Computed values

TiW4Ru5 in P4/mmm, +1.6% biaxial strain in the (001) plane by LDA → density of states within about 0.2 eV of the Fermi level 0.877 states/eV per atom
FeCo2PdNi4 in P-4m2 by PBEsol → net magnetic moment 1.11 μB per atom